Simulation summary

Task: estimate the r²SCAN molecular dynamics result for the boron recoil atom in boron nitride (hexagonal BN structure, bonded to 3 N, 192-atom cell at 0 K, at r2SCAN+rVV10's lattice, kicked along [-0.46 -0.54 1 -0.4], 46° from pointing at a bonded neighbour, on a line that passes 1.0 Å from the N atom 1.0 Å ahead) (remark: not checked against measurements; from the kinematics of one head-on collision with a free atom).
Answer: minimum incident H ion energy to transfer the threshold displacement energy (any surviving defect) 75.9 eV, minimum incident He ion energy to transfer the threshold displacement energy (any surviving defect) 30.0 eV, minimum incident B ion energy to transfer the threshold displacement energy (any surviving defect) 23.7 eV, minimum incident F ion energy to transfer the threshold displacement energy (any surviving defect) 25.6 eV, minimum incident Ar ion energy to transfer the threshold displacement energy (any surviving defect) 35.3 eV and minimum incident As ion energy to transfer the threshold displacement energy (any surviving defect) 53.8 eV

Q: What does r²SCAN molecular dynamics give for the tungsten recoil atom in tungsten(IV) selenide (2H polytype, bonded to 6 Se, 150-atom cell at 0 K, at r2SCAN+rVV10's lattice, kicked about 3° off the line of one of its bonds, away from that neighbour, 42° from pointing at a bonded neighbour, 47° from the c axis, on a line that passes 1.4 Å from the Se atom 3.9 Å ahead) (remark: not checked against measurements; from the kinematics of one head-on collision with a free atom)?
A: The minimum incident H ion energy to transfer the threshold displacement energy (any surviving defect) is 1090 eV, the minimum incident He ion energy to transfer the threshold displacement energy (any surviving defect) is 284 eV, the minimum incident B ion energy to transfer the threshold displacement energy (any surviving defect) is 113 eV, the minimum incident F ion energy to transfer the threshold displacement energy (any surviving defect) is 69.8 eV, the minimum incident Ar ion energy to transfer the threshold displacement energy (any surviving defect) is 40.4 eV and the minimum incident As ion energy to transfer the threshold displacement energy (any surviving defect) is 28.8 eV.

Task: estimate the r²SCAN molecular dynamics result for the sulfur recoil atom in moly disulfide (2H polytype, bonded to 3 Mo, 150-atom cell at 0 K, at r2SCAN+rVV10's lattice, kicked along [0.8 -1 0.2 -0.14], 60° from pointing at a bonded neighbour, on a line that passes 1.4 Å from the S atom 2.8 Å ahead) (remark: not checked against measurements; from the kinematics of one head-on collision with a free atom).
Answer: minimum incident H ion energy to transfer the threshold displacement energy (any surviving defect) 106 eV, minimum incident He ion energy to transfer the threshold displacement energy (any surviving defect) 31.7 eV, minimum incident B ion energy to transfer the threshold displacement energy (any surviving defect) 16.6 eV, minimum incident F ion energy to transfer the threshold displacement energy (any surviving defect) 13.4 eV, minimum incident Ar ion energy to transfer the threshold displacement energy (any surviving defect) 12.7 eV and minimum incident As ion energy to transfer the threshold displacement energy (any surviving defect) 14.9 eV

Q: What does r²SCAN molecular dynamics give for the silicon recoil atom in disilicon dinitride oxide (sinoite structure, axes c < b < a, bonded to 3 N and 1 O, 200-atom cell at 0 K, kicked about 3° off [001], 12° from pointing at a bonded neighbour, on a line that passes 0.2 Å from the Si atom 4.8 Å ahead) (remark: this method missed its lab check in oxides; from the kinematics of one head-on collision with a free atom)?
A: The minimum incident H ion energy to transfer the threshold displacement energy (any surviving defect) is 161 eV, the minimum incident He ion energy to transfer the threshold displacement energy (any surviving defect) is 49.5 eV, the minimum incident B ion energy to transfer the threshold displacement energy (any surviving defect) is 26.9 eV, the minimum incident F ion energy to transfer the threshold displacement energy (any surviving defect) is 22.4 eV, the minimum incident Ar ion energy to transfer the threshold displacement energy (any surviving defect) is 22.3 eV and the minimum incident As ion energy to transfer the threshold displacement energy (any surviving defect) is 27.2 eV.

Task: estimate the r²SCAN molecular dynamics result for the aluminum recoil atom in aluminium trifluoride (α-AlF3 structure, bonded to 6 F, 176-atom cell at 0 K, kicked about 3° off [0001], 52° from pointing at a bonded neighbour, on a line that passes 1.4 Å from the F atom 1.1 Å ahead) (remark: not checked against measurements; from the kinematics of one head-on collision with a free atom).
Answer: minimum incident H ion energy to transfer the threshold displacement energy (any surviving defect) 62.6 eV, minimum incident He ion energy to transfer the threshold displacement energy (any surviving defect) 19.3 eV, minimum incident B ion energy to transfer the threshold displacement energy (any surviving defect) 10.6 eV, minimum incident F ion energy to transfer the threshold displacement energy (any surviving defect) 8.96 eV, minimum incident Ar ion energy to transfer the threshold displacement energy (any surviving defect) 9.03 eV and minimum incident As ion energy to transfer the threshold displacement energy (any surviving defect) 11.2 eV